Calculated properties

When α-Ge₃N₄ is calculated with B3PW91, the theoretical widest DOS gap near the Fermi level EF is 4.121 eV and the theoretical ε(lowest unoccupied) − ε(highest occupied) is 4.121 eV.
We ran HSE06 on Si substituting for C (5-fold site) in CsNaC2 (Pbcm) (1 in 16) and found that its theoretical widest DOS gap near the Fermi level EF is 3.464 eV and its theoretical ε(lowest unoccupied) − ε(highest occupied) is 3.464 eV.